Simulation summary

| Crystal | Case | Functional | Remark | Mean Ta polar displacement ⟨ua⟩ [Å] | Average polar shift of Ta in the b direction [Å] | Average polar shift of Ta in the c direction [Å] |
|---|---|---|---|---|---|---|
| perovskite KTaO3 | (110) film at +2% biaxial strain, space group Cmm2, pseudocubic axes a ≤ b | GGA-PBEsol | not checked against measurements | 0.000 | 0.000 | 0.109 |
| perovskite KTaO3 with 2 Ta replaced by Nb in a supercell of 8 formula units | one quasi-random cell, stress-free, space group P4mm, pseudocubic axes a ≤ b ≤ c | LDA | not checked against measurements; functionals disagree on how polar it is; includes local shifts around the defects | 0.000 | 0.000 | 0.017 |